| Crystal | Space group | System | Functional | Remark | Result |
|---|---|---|---|---|---|
| Cr(CO)₆ adsorbed on Cl-terminated Si(100)-(2×1) with one Cl per dimer atom | - | coverage 0.85 per nm², intact | r²SCAN+rVV10 | not checked against measurements | adsorption energy (negative if bound) -0.32 eV |
| surface reaction SiH₃Br_ads → SiH₃_ads + Br_ads on single-crystal W(110) | - | - | harmonic transition-state theory on optB88-vdW//rev-vdW-DF2 | the same calculation in rev-vdW-DF2 missed its lab check on barriers; it probably has a faster way to split; the saddle is mainly another motion than the bond's breaking; further bonds break past the saddle | log10 of the forward rate constant in s⁻¹ (200 °C) 13.0; log10 of the forward rate constant in s⁻¹ (300 °C) 13.1; log10 of the forward rate constant in s⁻¹ (400 °C) 13.1; log10 of the backward rate constant in s⁻¹ (300 °C, per site at unit coverages) 4.5; log10 of the reaction probability per collision from the gas (300 °C) 0.0 |
| gaseous Hf(NH3) | - | name: amminehafnium | ωB97X-D3(BJ) | - | zero-point energy 1.003 eV; lowest harmonic wavenumber 226 cm-1; highest harmonic wavenumber 3560 cm-1 |
| O loss from MoO₂I* to give MoOI* and O* on the Si-terminated (10-11) facet of hexagonal-phase MoSi₂ | - | - | harmonic transition-state theory on RPBE//rev-vdW-DF2 | no saddle, as the path falls straight to the products | log10 of the forward rate constant in s⁻¹ (200 °C) 2.4; log10 of the forward rate constant in s⁻¹ (300 °C) 4.2; log10 of the forward rate constant in s⁻¹ (400 °C) 5.4; log10 of the backward rate constant in s⁻¹ (300 °C, per site at unit coverages) 4.1 |
| AlB2-type magnesium diboride | P6/mmm, hexagonal | - | r2SCAN | not checked against measurements | Fermi surface area summed over both spins 33.0 Å⁻²; mean Fermi velocity 9.59 ×10⁵ m/s; density of states at the Fermi level 0.218 states/(eV atom) |
| Ca + I system (two neutral atoms in free space) | - | lowest electronic state found, spin-unrestricted | scalar-relativistic r²SCAN | - | net number of unpaired spins (0.25 Å apart) 1; net number of unpaired spins (0.3 Å apart) 3; net number of unpaired spins (0.35 Å apart) 1; net number of unpaired spins (0.4 Å apart) 1; net number of unpaired spins (0.45 Å apart) 1; net number of unpaired spins (0.5 Å apart) 1 |
| slab model of the orthorhombic Pca21 HfO₂ (001) surface (free-standing, 6 cation layers) | - | polar axis c, with 2 × (O replaced by 2 F) on each face per 26 Å² cell, faces named by its polarization as cut | LDA on r²SCAN+rVV10 geometries | not checked against measurements | energy of the crystal that it was cut from relative to the bulk monoclinic (P21/c) phase 48.6 meV per cation |
| monolayer MoS2, after adsorbing 11.5 F per nm² | - | reaction HF(g) → F(surface) + 1/2 H2(g), 1.40 nm² cell | r²SCAN+rVV10 | not checked against measurements; a rebuilt layer, which a real surface needn't reach; its electronic state is in doubt | mean reaction energy (from zero up to this coverage) 0.78 eV |
| C54 titanium digermanide | Fddd, orthorhombic | with a the shortest axis and c the longest | RPBE + Boltzmann transport | the same calculation in r2SCAN missed its lab check | phonon-limited resistivity at 295 K (along a) 14.9 μΩ cm; phonon-limited resistivity at 295 K (along b) 17.7 μΩ cm; phonon-limited resistivity at 295 K (along c) 15.5 μΩ cm; phonon-limited resistivity at 295 K (averaged over directions) 15.9 μΩ cm |
| second transition state in the aqueous cleavage of the Ge-F bond of [GeF4-F]⁻ by acid hydrolysis with H3O⁺ | - | 3 further explicit waters, etchant at 1 mol/L, associative path; at this point: Ge-F breaks and 2 H transfers | ωB97M-V/SMD//B3LYP-D4 | - | Ge-F Wiberg bond order (bond to the leaving group) 0.09; intrinsic atomic orbital charge on the central Ge 1.90 e; intrinsic atomic orbital charge on the leaving F -0.53 e |
| amorphous Ga-Zn oxide (Ga:Zn = 1:2) | - | Zn atom (neighbours O at 2.00, 2.01, 2.01 and 2.02 Å; nearest metal Zn at 3.09 Å; 4.97 Å from the defect) at an O vacancy (charge +1; the missing O was bonded to 1 Ga and 3 Zn; nearest metals Ga at 1.7 Å, Zn at 1.8 Å, Zn at 2.6 Å, Zn at 2.6 Å and Zn at 3.5 Å) | LAK on r²SCAN geometries | a learned potential made the glass; this form is never the stable one in HSE06 | net s spin on the atom (in its PAW sphere) 0.003 electrons; net p spin on the atom (in its PAW sphere) 0.003 electrons; net d spin on the atom (in its PAW sphere) 0.002 electrons |
| a-In–Ga–Zn–O with cation ratio In:Ga:Zn = 2:1:1 | - | O atom (bonded to 1 In, 1 Ga and 1 Zn; 3.08 Å from the defect) at interstitial H (charge -1; as H on metal; nearest metals Zn at 1.5 Å, Ga at 2.1 Å, In at 2.6 Å, In at 3.2 Å and Ga at 3.5 Å) | LAK on r²SCAN geometries | such values missed their lab check; a learned potential made the glass; usually not the lowest form at this charge; the sign means little, as η is near 1 | quadrupole coupling C_Q of ¹⁷O -2.12 MHz |
| the gas-phase dissociative electron attachment e⁻ + Co(CO)3(NO) → Co(CO)3 + NO⁻ | - | - | r²SCAN-D4//ωB97X-D3(BJ) | not checked against measurements | thermochemical threshold energy at 0 K 2.33 eV |
| amorphous InGaZnO₄ generated with a cooling rate of 270 K/ps | - | O atom (neighbours Ga at 1.79 Å (which has 4 O), Zn at 1.93 Å (4 O), Zn at 1.99 Å (4 O); 2.6 Å from the defect) at interstitial H (charge -1; as H on metal; nearest metals Ga at 1.6 Å, Ga at 2.0 Å, In at 2.6 Å, Zn at 3.5 Å and Zn at 3.5 Å) | LAK ΔSCF on r²SCAN geometries | not checked against measurements; a learned potential made the glass; usually not the lowest form at this charge; without the cell's charged background, about 0.2 eV higher per unit of positive charge | core-level O 1s binding-energy shift (relative to its element's mean in the defect-free film) -0.63 eV |
| interstitial H near the a-HfO₂/a-In₃GaZn₂O₈ interface | - | 3.0 Å into the amorphous In3GaZn2O8 from interface 1, bonded to 1 O at charge +1, bonded to 1 Hf + 1 Zn at charge -1 | HSE06 | one site in one model | net spin moment (charge state 0) 1 μB; intrinsic atomic orbital (IAO) charge of the H atom (charge state 0) 0.05 e; largest Hirshfeld spin of one atom, on H (charge state 0) 0.60 μB |
| one bromine atom incorporated on the aluminum sublattice in the outermost plane of the aluminum-terminated (110) face of Al₃Ta | - | Br relaxes off the site | rev-vdW-DF2 | - | height of Br above the clean surface's top atoms 1.36 Å; displacement of Br from the lattice site 2.00 Å; distance from Br to the nearest Al 2.39 Å; distance from Br to the nearest Ta 2.90 Å; Bader charge of Br -0.73 e; largest displacement of a host atom 0.23 Å |
| lanthanum-doped Ga₀.₇₅Sc₀.₂₅N, hexagonal BN-like polymorph with planarity enforced, 2.08% cation-site doping | - | stress-free, one quasi-random Ga35Sc12LaN48 cell | PBEsol | not checked against measurements | energy relative to the wurtzite phase 247.8 meV per formula unit |
| a free-standing (101) film of 6 cation layers cut from rutile (P42/mnm) SnO2 | - | at +2% biaxial strain, bare | r²SCAN+rVV10 | not checked against measurements | in-plane stress along the cell's 4.84 Å edge (of the equally strained bulk crystal, positive if tensile) 5.50 GPa; in-plane stress perpendicular to the cell's 4.84 Å edge (of the equally strained bulk crystal, positive if tensile) 6.70 GPa; in-plane shear stress magnitude along the cell's 4.84 Å edge (of the equally strained bulk crystal) 0.00 GPa; surface stress along the cell's 4.84 Å edge (positive if tensile) 2.41 N/m; surface stress perpendicular to the cell's 4.84 Å edge (positive if tensile) 3.06 N/m; magnitude of the shear surface stress along the cell's 4.84 Å edge 0.01 N/m |
| formation of cyclo[CCCH₂CCHCHCHCH]* and H* from cyclo[CCCH₂CHCHCHCHCH]* on the IrAl(110) facet with Al/Ir termination | - | - | harmonic transition-state theory on r²SCAN+rVV10//rev-vdW-DF2 | the same calculation in rev-vdW-DF2 missed its lab check on barriers | log10 of the forward rate constant in s⁻¹ (200 °C) 1.4; log10 of the forward rate constant in s⁻¹ (300 °C) 3.4; log10 of the forward rate constant in s⁻¹ (400 °C) 4.9; log10 of the backward rate constant in s⁻¹ (300 °C, per site at unit coverages) 7.4 |
| abstraction TiBr₄(g) + CH₃(g) → TiBr₃(g) + CH₃Br(g) | - | - | r²SCAN-D4//ωB97X-D3(BJ) | the same calculation in ωB97M-V missed its lab check on activation energies; the saddle lies below the separated products | activation enthalpy at 298 K (from separated reactants, doublet path) 16.8 kJ/mol |
| hydroxylated m-ZrO₂(-111) with 4.5 bridging OH/nm² | - | reaction O-H* + MoCl5 → O-MoCl4* + HCl at a full inhibitor layer of acetylacetone (enol) (bound by Hacac + OH* → C5H7O2* + H2O; 3.0 per nm²), less one molecule per cell,, 1.33 nm² cell, gas at 10 Pa | transition-state theory on HSE06-D3(BJ)//r²SCAN+rVV10 | not checked against measurements; from a constrained structure, not a true saddle; the reference layer relaxed to a lower form; the top may be a constrained point on the way into the layer; with estimated vibrations | Arrhenius activation energy of the reaction from the adsorbed state (400 °C) 0.29 eV; log10 of the rate constant of the reaction from the adsorbed state in s⁻¹ (400 °C) 9.1; log10 of the reverse rate constant in s⁻¹ (400 °C) 3.5; log10 of the reaction probability per collision (400 °C) -2.2 |
| a stack of amorphous SiO2 between TiN(001) electrodes with 1.7 more O per nm² | - | interface 1 | PBEsol | one small model of the interface; the same calculation in HSE06 failed its lab check | electron barrier from the Fermi level to the oxide's CBM 2.19 eV |
| the gas-phase dissociation ZnEt(nPr) → ZnEt + nPr | - | - | PBE0-D3(BJ)//ωB97X-D3(BJ) | not checked against measurements | bond dissociation energy at 0 K 2.71 eV |
| reaction ScCpCl* → Sc(Cp)* + Cl* on Sc/Si-terminated ScSi(010) (axes c < a < b) | - | - | rev-vdW-DF2 | this method missed its lab check; the program warned about an electronic state | activation barrier from the adsorbed reactant 0.86 eV |
| rhombohedral InGaZnO₄ (R3m) with Sn substituting for 11.1% of the Ga (1.4×10²¹ dopants per cm³) | - | crystal with Ga and Zn in separate layers, periodic array of neutral dopants, at the undoped r2SCAN lattice, no spin-orbit coupling | HSE06 on r²SCAN geometries | not checked against measurements | number of free electrons per dopant 1; calculated band gap of the undoped host 2.995 eV |
| YMgAl | P-62m | r2SCAN structure | r²SCAN+SOC | - | product ρλ of resistivity and mean free path (constant mean free path, along a) 100 ×10⁻¹⁶ Ω m²; product ρλ of resistivity and mean free path (constant mean free path, along c) 40.6 ×10⁻¹⁶ Ω m²; product ρλ of resistivity and mean free path (constant mean free path, from the conductivity's mean over directions) 67.3 ×10⁻¹⁶ Ω m² |
| gas-phase dissociation Ru(chd)(CO)2 → Ru(chd)(CO) + CO | - | chd: 1,3-cyclohexadiene | r²SCAN-D4//ωB97X-D3(BJ) | not checked against measurements | bond dissociation energy at 0 K 2.17 eV |
| vapor-phase conversion of Rh(CH₂CHCH₂)(CO)₂ to Rh(N(CH₃)₂)(CO)₂ by ligand exchange with SiH₃N(CH₃)₂ (byproduct SiH₃CH₂CHCH₂) | - | - | transition-state theory with Eckart tunneling on ωB97M-V//ωB97X-D3(BJ) | not checked against measurements | log10 of the reaction probability per collision (100 °C, high-pressure limit) -25.2; log10 of the reaction probability per collision (200 °C, high-pressure limit) -21.5; log10 of the reaction probability per collision (300 °C, high-pressure limit) -19.0; log10 of the reaction probability per collision (400 °C, high-pressure limit) -17.2 |
| the gas-phase dissociative ionization e⁻ + OsCp → Os⁺ + Cp + 2 e⁻ | - | - | ωB97M-V//ωB97X-D3(BJ) | not checked against measurements; a structure keeps a stray imaginary mode | thermochemical threshold energy at 0 K 11.59 eV |
| a free-standing (001) film of 2 cation layers cut from polar orthorhombic (Pca21) Hf0.5Zr0.5O2 | - | polar axis c, Hf and Zr in alternate planes, 1×2 cell, with 1 × (O²⁻ added on the positive face and O²⁻ taken off on the negative face) per 53 Å² cell, faces named by its polarization as cut | HSE06 on r²SCAN+rVV10 geometries | not checked against measurements; the film left that phase as it relaxed, and what it became depends on the search | excess energy per surface area (mean of both faces, relative to the crystal) 1.077 J/m²; energy relative to the bulk monoclinic (P21/c) phase 956.3 meV per cation; vacuum level at the polarization's positive face minus that at its negative face 0.00 eV |
| a-In–Ga–Zn–O with cation ratio In:Ga:Zn = 4:1:1 | - | O atom (bonded to 2 In and 1 Ga; 3.10 Å from the defect) at interstitial H (charge +1; as a hydroxyl; nearest metals In at 2.6 Å, Zn at 2.6 Å, In at 2.7 Å, In at 2.8 Å and Ga at 3.2 Å) | LAK on r²SCAN geometries | such values missed their lab check; a learned potential made the glass | quadrupole coupling C_Q of ¹⁷O 4.48 MHz |
| a-Si₂N₂O | - | reaction Si-N + H2O → Si-OH + H-N of one molecule with one Si-N bond, at one 1.75 Å bond picked as typical, with the attacked Si bonded to 1 O and 3 N, and the leaving N to 3 Si at angles of 87° and 134° to the bond | r²SCAN+rVV10 | a learned potential made the glass; the attacked bond doesn't fully break | zero-point correction to the transition-state energy (relative to the free gas and the empty glass) 0.00 eV |